Computed values

At the GGA-PBEsol level, the (100) surface of Li2HfO3 in No. 12 (18.7 Å film) shows an ionisation energy of 6.02 eV.

According to HSE06@PBE, the (11-20) surface of ordered Mg0.5Zn0.5Se in No. 156 (8.2 Å film) has an ionisation energy of 6.70 eV.

According to DFT-LDA, the (11-20) surface of GeSnSTe in No. 160 (8.3 Å film) has an ionisation energy of 5.04 eV.

At the HSE level, the (110) surface of CuTlSe2 in No. 122 (8.3 Å film) shows an ionisation energy of 5.42 eV.

According to HSE06@PBE, a sheet of Ge5SiP6 in Cm (2 layers) has an ionisation energy of 5.21 eV.

According to HSE, a sheet of 1T-HfS2 in P-3m1 (2 layers) has an ionisation energy of 6.89 eV.

At the GGA-PBEsol level, the (001) surface of rock-salt LiBr (8.3 Å film) shows an ionisation energy of 6.57 eV.

According to GGA-PBE, the (001) surface of cubic SnO2 in No. 205 (7.8 Å film) has an ionisation energy of 7.22 eV. Experimentally, SnO2 (P42/mnm) has an ionisation energy of 8.6 eV.